{"compound": "bare monoclinic HfO2(-111)", "system": "surface Hf atom (bonded to 6 O, and to O of the adsorbate; 1.3 Å below the adsorbate-free surface's top heavy atom) beside reacted SiMe3(OH) (split into C3H9OSi (on Hf) and H (on O)), coverage 0.76 per nm²", "method": "HSE06 ΔSCF on r²SCAN+rVV10 geometries", "remark": "its lab check passed, but had no case like this; its calibration, in a metal, may not carry over; other products may be lower; less sure for a transition metal in a compound", "Hf 4f7/2 binding energy (referenced to the vacuum level of the adsorbate-free surface, calibrated to one measured line) [eV]": 21.27}